Calculated properties

The etch step (*O)2Si(OH)2 + H2O(g) → (*O)Si(OH)3 + *OH (H2O breaking the Si-O back bond) on amorphous SiO2 with 4.1 OH per nm² (at a site where one Si atom starts bonded to O at 1.60, O at 1.63, O at 1.64, O at 1.64 Å, 1.45 nm² cell) was studied in transition-state theory on HSE06-D3(BJ)//r2SCAN+rVV10 (remark: r2SCAN+rVV10 missed its lab check on barriers; a higher saddle may lie on the way; one patch of a glass that a learned potential made; one site of one small amorphous model; the surface is metastable, as it has a lower form), where its log10 of the rate of crossing the barrier in s⁻¹ (from the gas at 1 Torr, per free site, 25 °C) equals -11.0, its log10 of the rate of crossing the barrier in s⁻¹ (from the gas at 1 Torr, per free site, 250 °C) equals -5.5, its log10 of the rate of crossing the barrier in s⁻¹ (from the gas at 1 Torr, per free site, 600 °C) equals -2.5, its log10 of the rate constant of crossing the barrier in s⁻¹ (from the adsorbed state, 25 °C) equals -9.0, its log10 of the rate constant of crossing the barrier in s⁻¹ (from the adsorbed state, 250 °C) equals 0.0 and its log10 of the rate constant of crossing the barrier in s⁻¹ (from the adsorbed state, 600 °C) equals 4.7.

The etch step (*Si)2SnF2 + HF(g) → (*Si)SnF3 + *SiH (HF breaking the Sn-Si back bond; once the site has reacted with 1 F2; Sn in place of the reacting Si atom) on F-terminated Si(100)-(2×1) (one F per dimer atom) (in-plane cell area of 1.18 nm²) was studied in transition-state theory on HSE06-D3(BJ)//r2SCAN+rVV10 with a ωB97M-V cluster correction (remark: r2SCAN+rVV10 missed its lab check on barriers), where its log10 of the rate of crossing the barrier in s⁻¹ (from the gas at 1 Torr, per free site, 25 °C) equals -20.4, its log10 of the rate of crossing the barrier in s⁻¹ (from the gas at 1 Torr, per free site, 250 °C) equals -10.4, its log10 of the rate of crossing the barrier in s⁻¹ (from the gas at 1 Torr, per free site, 600 °C) equals -5.0, its log10 of the rate constant of crossing the barrier in s⁻¹ (from the adsorbed state, 25 °C) equals -16.8, its log10 of the rate constant of crossing the barrier in s⁻¹ (from the adsorbed state, 250 °C) equals -4.3 and its log10 of the rate constant of crossing the barrier in s⁻¹ (from the adsorbed state, 600 °C) equals 2.4.